Ba2CuAgC in P4/mmm
functional: DFT (PBEsol)
remark: without LO-TO splitting
highest optical phonon frequency at Γ: 748 cm-1

CaBi2O6 in P-31m
functional: HSE06 hybrid DFT
computed energy band gap: 2.76 eV

Cu3TaS3Te in R3m, +3.38% shear, axes [0001] and [1-100]
functional: r2SCAN meta-GGA
remark: without LO-TO splitting
highest optical phonon frequency at Γ: 417 cm-1

AgH4MoNS4 in I-4
functional: PET-OMAD-S+D3(BJ) (machine-learned potential)
remark: without LO-TO splitting
highest optical phonon frequency at Γ: 3210 cm-1

Sr2ZnO2Cl2 in I4/mmm
functional: HISS
electron effective mass m*: 0.39 mₑ

BeCu2Br4 in I-42m
functional: TM
electron effective mass m*: 0.28 mₑ

Mn2B2Si in Cmmm
functional: SCAN+rVV10
remark: doubtful: the cell isn't fully relaxed
mean density of states in a window of roughly ±0.2 eV centred on EF: 0.289 states/eV per atom

Hf2TaSi6 in C222
functional: DFT (PBEsol)
ΘD (elastic): 514.7 K

LaSF in P4/nmm
functional: DFT (PBEsol)
remark: without LO-TO splitting
highest optical phonon frequency at Γ: 335 cm-1

Be2ZnSe3 in Cc, (001) biaxial strain, ε = +1.2%
functional: DFT (PBEsol)
remark: without LO-TO splitting
highest optical phonon frequency at Γ: 523 cm-1

Ti2RhNi in P4/mmm, keeping the Sc2RhNi lattice
functional: HSE06 hybrid DFT
mean density of states in a window of roughly ±0.2 eV centred on EF: 0.972 states/eV per atom
mean magnitude of the group velocity on the Fermi surface: 3.097 10⁵ m/s

Li3Tl2Br5 in C2/m, +1% (001) biaxial strain, out-of-plane dimension fixed
functional: HSE06 hybrid DFT
computed energy band gap: 4.01 eV

ZrRuFeSi in F-43m
functional: HSE06 hybrid DFT
lowest zone-centre optic mode frequency (negative when imaginary): 247.5 cm-1

Be2Zn5S4Se3 in R3m
functional: DFT (PBEsol)
ΘD (elastic): 352.1 K

RaSrMgMoO6 in F-43m
functional: r2SCANh
computed minimum direct energy gap: 3.341 eV

LiBSe2 in I-42d
functional: SOGGA11
single-crystal elastic constant C13: 54.75 GPa
single-crystal elastic constant C33: 64.07 GPa
single-crystal elastic constant C44: 42.92 GPa
Poisson's ratio (Hill): 0.322
longitudinal sound speed in the polycrystalline material: 4.780 km/s
transverse wave speed cT in a polycrystalline solid: 2.450 km/s